Simulation summary

* GaBiSSe3 (space group P1): LDA mh* (harmonic average over directions) 0.484 m0
* InGaP2O8 (space group C2): LDA (remark: doubtful) mh* (harmonic average over directions) 3.472 m0
* SnCd₄S₂Te₃ (space group R3m): PBEsol (remark: doubtful: the gap is so narrow that the bands may be inverted) mh* (harmonic average over directions) 0.227 m0
* Sr4B2O6BrCl (space group P3m1): r2SCAN+D3(BJ)-ATM mh* (harmonic average over directions) 1.464 m0
* In₄AlSb₄As (space group Imm2): r2SCAN (remark: doubtful: the gap is so narrow that the bands may be inverted) mh* (harmonic average over directions) 0.050 m0
* Cs3KTe2 (space group P-4m2): PBEsol mh* (harmonic average over directions) 1.735 m0, polycrystalline shear modulus in the Voigt-Reuss-Hill approximation 4.37 GPa, E_VRH 11.68 GPa, elastic stiffness coefficient c11 17.57 GPa, elastic stiffness coefficient c12 10.05 GPa
* KNaLi₂Be₄P₄ (space group C2/m): vdW-DF2 mh* (harmonic average over directions) 0.476 m0, mixing enthalpy with respect to P3̄m1 NaLiBe₂P₂ and P3̄m1 KLiBe₂P₂ 11.42 meV atom⁻¹
* Ag₂GeO₃ (silver metagermanate) (space group Cc): TASK (remark: doubtful) mh* (harmonic average over directions) 3.303 m0
* Mg4Cd2Te5Se (space group P1): revTPSS mh* (harmonic average over directions) 0.379 m0
* Ag₂N₂C₂SO (space group Pm): LDA (remark: doubtful) mh* (harmonic average over directions) 0.696 m0
* CeSn₃O₈ (space group Pm3̄m): optPBE-vdW (remark: doubtful: the gap is so narrow that the bands may be inverted) mh* (harmonic average over directions) 1.696 m0
* Cd3HgMn2Te6 (space group P3m1): r2SCAN (remark: not the ground state) mh* (harmonic average over directions) 0.202 m0, maximum site-projected spin moment 4.588 μ_B
* PbZn₄S₄Te (space group R3m): r2SCAN (remark: doubtful: the gap is so narrow that the bands may be inverted) mh* (harmonic average over directions) 0.349 m0
* Fr₂MnCdBrCl₅ (space group Cm): SCAN+rVV10 (remark: doubtful) mh* (harmonic average over directions) 6.753 m0
* Ba2SH2 (space group P-3m1): MN15-L mh* (harmonic average over directions) 0.806 m0
* ZnCd4S3Te2 (space group P1): PBEsol mh* (harmonic average over directions) 0.219 m0, polycrystalline shear modulus in the Voigt-Reuss-Hill approximation 18.05 GPa, E_VRH 48.75 GPa, maximum zone-centre vibrational frequency of the computational cell 288.1 cm-1, mixing enthalpy with respect to C2 Zn₅S₃Te₂ and C2 Cd₅S₃Te₂ 3.412 meV atom⁻¹, Poisson's ratio (Voigt–Reuss–Hill average) 0.350